Simulation summary

According to PBEsol, rhenium diffusion in the Rh lattice (remark: the same calculation in r2SCAN missed its lab check) has an energy of the substitutional Re above the most stable state of Re there of 0.00 eV.